Computed values

Q: What does RPBE on r2SCAN geometries give for dissolved Ge in RuSi in Pm-3m (rich limits set by the pure elements or spontaneous vacancies, ignoring other compounds) (remark: not checked against measurements)?
A: The equilibrium activation energy for diffusion by the interstitial mechanism, relative to its most stable site (Ru-rich limit) is 7.30 eV and the equilibrium activation energy for diffusion by the interstitial mechanism, relative to its most stable site (Si-rich limit) is 6.83 eV.

Q: What does PBEsol on r2SCAN geometries give for Re solute in Ni1 Si2 in Fm-3m, No. 225 (chemical-potential range limited by precipitation of the pure elements or by vacancies forming spontaneously, without other compounds as competing phases) (remark: not checked against measurements)?
A: The equilibrium activation energy for diffusion by the interstitial mechanism, relative to its most stable site (Ni-rich limit) is 4.94 eV and the equilibrium activation energy for diffusion by the interstitial mechanism, relative to its most stable site (Si-rich limit) is 6.30 eV.

Q: What does r²SCAN give for Au solute in C1 Mo1 in P-6m2, No. 187 (chemical-potential range limited by precipitation of the pure elements or by vacancies forming spontaneously, without other compounds as competing phases) (remark: not checked against measurements)?
A: The equilibrium activation energy for diffusion by the interstitial mechanism, relative to its most stable site (Mo-rich limit) is 8.90 eV and the equilibrium activation energy for diffusion by the interstitial mechanism, relative to its most stable site (C-rich limit) is 9.33 eV.

Task: estimate the r²SCAN result for dissolved Zn in NbSi2 in P6222 (rich limits set by the pure elements or spontaneous vacancies, ignoring other compounds) (remark: not checked against measurements).
Answer: equilibrium activation energy for diffusion by the interstitial mechanism, relative to its most stable site (Nb-rich limit) 4.00 eV and equilibrium activation energy for diffusion by the interstitial mechanism, relative to its most stable site (Si-rich limit) 3.20 eV

Q: What does r²SCAN give for dissolved Rh in TaN in P-62m (rich limits set by the pure elements or spontaneous vacancies, ignoring other compounds) (remark: not checked against measurements; may not be converged with the cell's size; this route is in doubt)?
A: The equilibrium activation energy for diffusion by the interstitial mechanism, relative to its most stable site (Ta-rich limit) is 6.50 eV and the equilibrium activation energy for diffusion by the interstitial mechanism, relative to its most stable site (N-rich limit) is 9.20 eV.

Q: What does RPBE on r2SCAN geometries give for Pt solute in N3 Nb4 in I4/mmm, No. 139 (chemical-potential range limited by precipitation of the pure elements or by vacancies forming spontaneously, without other compounds as competing phases) (remark: not checked against measurements)?
A: The equilibrium activation energy for diffusion by the interstitial mechanism, relative to its most stable site (Nb-rich limit) is 4.39 eV and the equilibrium activation energy for diffusion by the interstitial mechanism, relative to its most stable site (N-rich limit) is 5.76 eV.

Task: estimate the PBEsol on r2SCAN geometries result for Bi solute in N1 W1 in Pm-3m, No. 221 (chemical-potential range limited by precipitation of the pure elements or by vacancies forming spontaneously, without other compounds as competing phases) (remark: not checked against measurements; this route is in doubt).
Answer: equilibrium activation energy for diffusion by the interstitial mechanism, relative to its most stable site (W-rich limit) 4.59 eV and equilibrium activation energy for diffusion by the interstitial mechanism, relative to its most stable site (N-rich limit) 5.68 eV

Task: estimate the PBEsol on r2SCAN geometries result for dissolved Li in Hf in P63/mmc (remark: the same calculation in r2SCAN missed its lab check).
Answer: equilibrium activation enthalpy of interstitial diffusion, with its most stable site as the zero of energy 2.30 eV

Task: estimate the r²SCAN result for Mn solute in C1 Nb1 in Fm-3m, No. 225 (chemical-potential range limited by precipitation of the pure elements or by vacancies forming spontaneously, without other compounds as competing phases) (remark: not checked against measurements; this route is in doubt).
Answer: equilibrium activation energy for diffusion by the interstitial mechanism, relative to its most stable site (Nb-rich limit) 6.02 eV and equilibrium activation energy for diffusion by the interstitial mechanism, relative to its most stable site (C-rich limit) 6.08 eV

Task: estimate the PBEsol on r2SCAN geometries result for dissolved Pd in TiSi in Pnma (rich limits set by the pure elements or spontaneous vacancies, ignoring other compounds) (remark: not checked against measurements).
Answer: equilibrium activation energy for diffusion by the interstitial mechanism, relative to its most stable site (Ti-rich limit) 5.05 eV and equilibrium activation energy for diffusion by the interstitial mechanism, relative to its most stable site (Si-rich limit) 4.50 eV

Task: estimate the RPBE on r2SCAN geometries result for dissolved Li in HfC in Fm-3m (rich limits set by the pure elements or spontaneous vacancies, ignoring other compounds) (remark: not checked against measurements).
Answer: equilibrium activation energy for diffusion by the interstitial mechanism, relative to its most stable site (Hf-rich limit) 1.50 eV and equilibrium activation energy for diffusion by the interstitial mechanism, relative to its most stable site (C-rich limit) 1.50 eV

Q: What does r²SCAN give for Pd solute in N1 Zr1 in Fm-3m, No. 225 (chemical-potential range limited by precipitation of the pure elements or by vacancies forming spontaneously, without other compounds as competing phases) (remark: not checked against measurements)?
A: The equilibrium activation energy for diffusion by the interstitial mechanism, relative to its most stable site (Zr-rich limit) is 6.27 eV and the equilibrium activation energy for diffusion by the interstitial mechanism, relative to its most stable site (N-rich limit) is 7.25 eV.

Task: estimate the optB86b-vdW on r2SCAN geometries result for Pd solute in N1 Nb1 in P-6m2, No. 187 (chemical-potential range limited by precipitation of the pure elements or by vacancies forming spontaneously, without other compounds as competing phases) (remark: not checked against measurements).
Answer: equilibrium activation energy for diffusion by the interstitial mechanism, relative to its most stable site (Nb-rich limit) 9.10 eV and equilibrium activation energy for diffusion by the interstitial mechanism, relative to its most stable site (N-rich limit) 11.77 eV

Q: What does RPBE on r2SCAN geometries give for Sb solute in N1 Ta2 in P-31m, No. 162 (chemical-potential range limited by precipitation of the pure elements or by vacancies forming spontaneously, without other compounds as competing phases) (remark: not checked against measurements)?
A: The equilibrium activation energy for diffusion by the interstitial mechanism, relative to its most stable site (Ta-rich limit) is 5.76 eV and the equilibrium activation energy for diffusion by the interstitial mechanism, relative to its most stable site (N-rich limit) is 6.94 eV.